DFT-PBEsol predicts that the tantalum cobalt boride Ta2Co6B [Fm-3m] has an average linear CTE at room temperature from full quasi-harmonic PBEsol calculations of 7.7 ×10⁻⁶ K⁻¹ and a proportion of the positive thermal expansion contribution cancelled by negative-Grüneisen phonons at room temperature in PBEsol of 0.00 %.
DFT-r2SCAN gives the iron aluminum germanide Fe6AlGe [P4/mmm] a maximum on-site magnetic moment of 2.70 μB, a saturation magnetic polarisation J_s of 1.80 T, a spin polarization ratio at the Fermi energy (absolute value) of 34 % and an energy of the lowest non-ferromagnetic order relative to the ferromagnetic state of 47 meV per magnetic atom.
AMSET (on r2SCAN's bands) gives ilmenite-type MgGeO3 [R-3] an electron drift mobility in the photodiode of 224.4 cm²/Vs and a hole mobility in the photodiode of 9.1 cm²/Vs.
DFT-r2SCAN predicts that Ga2CS [I-42d] has a modulus of rigidity of 71 GPa and an elastic modulus of 177 GPa.